Simulation summary

Within transition-state theory on r²SCAN+rVV10, the reaction Hf(NEtMe)4 → C12H31HfN4* + H* (by C-H scission; Hf(NEtMe)4 = tetrakis(ethylmethylamido)hafnium) at a full inhibitor layer of trimethoxy(propyl)silane (bound by Si(nPr)(OMe)3 → SiC5H13O2* + CH2O* + ½ H2; 2.0 per nm²) on bare W(110) (1.48 nm² cell, gas at 10 Pa) (remark: not checked against measurements; a product has no bond to the surface, and might desorb; an unconfirmed saddle; the inhibitors move aside, over an unknown barrier; with estimated vibrations) is found to have a lg(k_rev/s⁻¹), T = 250 °C of 6.6.